We ran HSE06@PBE on the (100) face of orthorhombic InAl2P3 [No. 44] (8.0 Å thin film) and found that its theoretical electronic band gap is 2.25 eV.